formula & symmetry & method & ΔHf [eV/atom] \\
\hline
Na4H2O & R-3m & rev-vdW-DF2 & -0.67 \\